DFT results

Al₃Sc (L12, Cu3Au structure type), Σ5 (310)[001] symmetric tilt GB, Mn on Al site, substituting for Al 0.9 Å from the boundary plane, one solute atom per 1.06 nm² | DFT-r2SCAN (remark: not checked against measurements) | segregation energy from a substitutional site in bulk Al3Sc (negative if bound): -1.12 eV